DFT results

* monazite-type neodymium orthovanadate: r²SCAN density ρ 5.37 g/cm³
* IrSbTe [P213]: r²SCAN density ρ 10.94 g/cm³, E_hull (compound itself excluded from the hull) -89 meV/atom, E_coh 4.46 eV per atom; vs experiment: density = 11.2 g/cm³ (pyrite type, 298 K, ordered, X-ray density)
* BaSi5 [No. 74]: r2SCAN+rVV10 density ρ 3.72 g/cm³, E_hull (compound itself excluded from the hull) 116 meV/atom, E_coh 4.50 eV per atom, total DOS at the Fermi energy 0.25 per eV per atom
* Cu4BaRaAs4 [No. 129]: r²SCAN density ρ 7.13 g/cm³, E_hull (compound itself excluded from the hull) 4 meV/atom, E_coh 3.64 eV per atom, total DOS at the Fermi energy 0.50 per eV per atom
* K3OBr [No. 194]: vdW-DF-cx density ρ 2.42 g/cm³, E_hull (compound itself excluded from the hull) 45 meV/atom
* FeZr6Sb2 [No. 189]: r²SCAN density ρ 7.26 g/cm³, E_hull (compound itself excluded from the hull) -4 meV/atom, E_coh 5.42 eV per atom, total DOS at the Fermi energy 0.64 per eV per atom
* vacancy-ordered double perovskite rubidium hexabromopalladate(IV) [No. 225]: optB86b-vdW density ρ 4.56 g/cm³, E_hull (compound itself excluded from the hull) -71 meV/atom
* Al3ZnCa2 [No. 166]: PBEsol density ρ 3.08 g/cm³, total DOS at the Fermi energy 0.54 per eV per atom